Computed values

We ran DFT-PBE on an Al$_{\mathrm{Ti}}$ center in ZnTiO$_{3}$ (Pna2$_{1}$) (1 out of 8) and found that its lattice constant a is 5.290 Å, its lattice constant b is 5.080 Å, its lattice constant c is 7.617 Å, its mean distance from the doped site to its 6 nearest neighbours is 1.953 Å and its change in volume per atom is -1.945 %.
We ran DFT-PBEsol on a W$_{\mathrm{In}}$ center (site 3 of 3) in ordered In$_{1.5}$Ga$_{0.5}$O$_{3}$ (R3) (1 out of 12) and found that its lattice constant a is 5.398 Å, its lattice constant c is 14.18 Å and its change in volume per atom is 0.832 %.